We ran GGA-PBEsol on La1 Mg2 O6 Ta1 (space group P4/mmm) and found that its average DOS within approximately ±0.2 eV of the Fermi level is 0.226 states/eV per atom. We ran GGA-PBE on Al1 As2 Ti1 (space group P4̄m2) and found that its average DOS within approximately ±0.2 eV of the Fermi level is 0.787 states/eV per atom, its mean Fermi velocity ⟨v_F⟩ is 2.015 10⁵ m/s, its spin polarisation near the Fermi level is 82.72 %, its largest single-site spin moment (m_max) is 0.731 Bohr magnetons, its ħω_p (directional average) is 2.165 eV and its free-carrier plasma energy in the ab plane is 2.299 eV.